Calculations on a neutral N vacancy (site 1 of 4) in InB3N4 [P3m1] (32-atom cell, from the pure elements) with PET-OMAD-S+D3(BJ) (machine-learned potential) yield an E_form of -2.84 eV.
Calculations on a neutral Mg-on-Sb antisite (5-fold site) in MgLa2Ni4Sb3 [P-4m2] (30-atom cell, from the pure elements) with r²SCAN+rVV10 yield an E_form of 2.43 eV.
With HSE06, we obtain for the V_S (q = 0) defect (site 3 of 3) in Zn2SSe [P1] (vs. pure elements, 36 atoms/cell) (remark: doubtful: it includes the strain energy of another functional's geometry) an E_form of 3.87 eV.
With r²SCAN, we obtain for the V_N (q = 0) defect in Mg3AuN [Pm-3m] (vs. pure elements, 40 atoms/cell) (remark: doubtful) an E_form of 1.49 eV.
Calculations on the Hg_Te (q = 0) defect (next to 3 Cd and 1 Hg) in Cd4HgS3Te2 [Cm] (vs. pure elements, 30 atoms/cell) with r²SCAN yield an E_form of 1.95 eV.
With optB88-vdW, we obtain for the V_Mg (q = 0) defect in Mg4As3 [I-43d] (supercell size: 56 atoms, chemical potential limit: Mg-rich) (remark: doubtful: it includes the strain energy of another functional's geometry) an E_form of 1.96 eV.
Calculations on the V_In (q = 0) defect in Zr4InC2Se [P-6m2] (vs. pure elements, 32 atoms/cell) with PBEsol yield an E_form of 2.83 eV.
With optB88-vdW, we obtain for a neutral Ag-on-Ca antisite in CaAg2 [Imma] (24-atom cell, Ag-rich) (remark: doubtful: it includes the strain energy of another functional's geometry) an E_form of 0.75 eV.